{"compound": "HfCaN2", "space_group": "R-3m, rhombohedral", "method": "HSE06 hybrid DFT", "computed max. energy gap near E_F [eV]": 1.457, "computed energy separation between the highest filled and lowest empty states [eV]": 1.457}
{"compound": "AgKCl3", "space_group": "C2/c, monoclinic", "system": "strontium-for-potassium substitution, sublattice concentration 1/6", "method": "r2SCAN+rVV10", "computed max. energy gap near E_F [eV]": 3.001, "computed energy separation between the highest filled and lowest empty states [eV]": 0.000}
{"compound": "GaIn7P4As4", "space_group": "Pmm2, orthorhombic", "system": "neutral oxygen interstitial, 32-atom supercell", "method": "CAM-B3LYP", "computed max. energy gap near E_F [eV]": 3.519, "computed energy separation between the highest filled and lowest empty states [eV]": 3.519}
{"compound": "ordered In0.75Al0.25Sb", "space_group": "Pm, monoclinic", "system": "neutral indium-on-aluminum antisite, 32-atom supercell", "method": "HSEsol", "computed max. energy gap near E_F [eV]": 0.643, "computed energy separation between the highest filled and lowest empty states [eV]": 0.643}
{"compound": "Pt2RbSe3", "space_group": "R-3m, rhombohedral", "system": "bromine-for-selenium substitution, sublattice concentration 1/12", "method": "optB86b-vdW", "computed max. energy gap near E_F [eV]": 0.403, "computed energy separation between the highest filled and lowest empty states [eV]": 0.000}
{"compound": "ZrP2S6", "space_group": "P4_2/m, tetragonal", "system": "lead-for-phosphorus substitution, sublattice concentration 1/8", "method": "HSE06 hybrid DFT", "remark": "doubtful", "computed max. energy gap near E_F [eV]": 1.361}
{"compound": "MgHgZn2Se4", "space_group": "I-42m", "system": "Cu substituting for Zn, 1 in 8", "method": "SCAN+rVV10", "computed max. energy gap near E_F [eV]": 1.039, "computed energy separation between the highest filled and lowest empty states [eV]": 0.000}
{"compound": "pyrochlore-type In2Si2O7", "method": "rev-vdW-DF2", "computed max. energy gap near E_F [eV]": 2.035, "computed energy separation between the highest filled and lowest empty states [eV]": 2.035}
{"compound": "ordered GaP0.125As0.875", "space_group": "Pmm2, orthorhombic", "method": "DD-RSH-CAM", "computed max. energy gap near E_F [eV]": 1.455, "computed energy separation between the highest filled and lowest empty states [eV]": 1.455}
{"compound": "Ga2In3Sc3N8", "space_group": "P2/m, monoclinic", "method": "DFT (PBEsol)", "computed max. energy gap near E_F [eV]": 1.321, "computed energy separation between the highest filled and lowest empty states [eV]": 1.321}
{"compound": "Cd17AlMg3Te21", "space_group": "Cm, monoclinic", "method": "DFT (PBEsol)", "computed max. energy gap near E_F [eV]": 0.526, "computed energy separation between the highest filled and lowest empty states [eV]": 0.000}
{"compound": "AlLiFr2F6", "space_group": "P-3m1, trigonal", "method": "DFT (PBEsol)", "computed max. energy gap near E_F [eV]": 6.496, "computed energy separation between the highest filled and lowest empty states [eV]": 6.496}